First-principles data

When the O-doped Cu Σ3(110) twist GB (dopant on the small-volume substitutional site) is calculated with r2SCAN (our DFT code, on a learned potential's structure), the area-specific resistance is 0.586 fΩ m².
We ran r2SCAN (VASP, four layers) on the rhodium (111) surface with adsorbed O atoms and found that its adsorption energy E_ads of O at 1/4 monolayer is -2.08 eV and its O–surface stretching frequency at 1/4 ML is 484 cm-1.